HfTaNb2C4 [R3m] | PET-MAD-S 1.6 (machine-learned potential) | lowest optical phonon frequency at Γ (imaginary shown as negative) 86.63 cm^-1